Calculated properties

Formula  Space group  System  Theory  Remark  Electron affinity [eV]
nickel dioxide (NiO2)  R-3m, #166  two-dimensional (2D) nanosheet, 2 monolayers  r²SCAN+D3(BJ)  -  7.02
RuSeTe  P213  (001) surface, 12.3 Å film  HSE06 hybrid DFT  -  4.00
SrGaAlSe4  P4/nbm, #125  (101) surface plane, slab thickness = 4.8 Å  r2SCAN meta-GGA  -  3.07
BaLaNiRuO6  I-4, #82  (100) surface plane, slab thickness = 5.5 Å  r²SCAN+rVV10  doubtful: the run may have ended in a false, metastable or unconverged electronic or spin state  4.13